{"formula": "LaGd₂Mg₃CdIn₂", "sg": "Amm2", "xc": "DFT (r2SCAN)", "number of electrons in occupied 5d states per La atom": 2.5, "EF-referenced center of mass of the occupied La 5d partial DOS [eV]": -1.36, "number of electrons in occupied 4f states per La atom": 0.1, "EF-referenced center of mass of the occupied La 4f partial DOS [eV]": -0.83, "number of electrons in occupied 5d states per Gd atom": 2.3, "EF-referenced center of mass of the occupied Gd 5d partial DOS [eV]": -1.35}
{"formula": "Ti₂Ni₂Cu₂InAl", "sg": "P4̄m2", "xc": "DFT (r2SCAN)", "number of electrons in occupied 5s states per In atom": 1.2, "EF-referenced center of mass of the occupied In 5s partial DOS [eV]": -6.84, "number of electrons in occupied 5p states per In atom": 2.9, "EF-referenced center of mass of the occupied In 5p partial DOS [eV]": -3.30, "number of electrons in occupied 3p states per Al atom": 2.8, "EF-referenced center of mass of the occupied Al 3p partial DOS [eV]": -3.39}
{"formula": "As₂Se₃", "sg": "Pnma", "xc": "r2SCAN+rVV10", "number of electrons in occupied 4s states per As atom": 1.9, "As 4s-band center vs. VBM (occupied states) [eV]": -10.28, "number of electrons in occupied 4p states per As atom": 2.8, "number of electrons in occupied 4p states per Se atom": 4.3, "Se 4p-band center vs. VBM (occupied states) [eV]": -2.64}
{"formula": "C₁₄H₁₀BrN₃O₃", "sg": "P1", "xc": "r2SCAN+rVV10", "ΔE_hull [meV/atom]": 401, "cohesive energy of the solid [eV per atom]": 5.07, "D_calc [g/cm3]": 1.78}